| compound | space group | case | theory | computed band gap [eV] | experiment |
|---|---|---|---|---|---|
| rhombohedral Ga₂Al₂P₃Sb | #160 | applied [0001]–[11̄00] shear of +2.25% | GW (G0W0 from HSE06) | 1.24 | - |
| trigonal Ba₂SrCd₂ | #164 | fixed Ba₂SrIn₂ cell | r2SCAN | 0.00 | - |
| tetragonal Ba₂Sc₂Si₂O | #139 | - | LAK | 0.00 | - |
| orthorhombic diantimony triselenide | - | biaxially strained by -3% in the (010) plane, cell otherwise fixed | PBEsol+D3(BJ) | 0.81 | unstrained Sb2Se3 (orthorhombic, Pnma): band gap = 1.2 eV (0 K, approximate) |
| Ge4SSeTe2 | R-3m | at 1.5 GPa | r2SCAN | 0.15 | - |
| monoclinic FeCo₂In₃Ga | #12 | - | HISS | 0.00 | - |
| hexagonal ordered Si₀.₅Ge₀.₅ | #187 | biaxially strained by +1% in the (0001) plane, cell otherwise fixed | r2SCAN | 0.60 | Si0.5Ge0.5 (alloy, amorphous): optical gap = 1.43 eV (film, hydrogenated a-Si,Ge:H, about 50 at.% Ge, magnetron sputtered, Tauc plot) |
| monoclinic YSeO₃F | #11 | +1.5% [100] uniaxial strain | HSE06 | 5.49 | - |